* perovskite MgKF3 (space group #221): r2SCAN meta-GGA volumetric mass density 3.17 g/cm3, formation energy with respect to competing phases -24 meV/atom, energy of cohesion 4.62 eV/atom; vs expt.: density 3.15 g/cm³ (perovskite)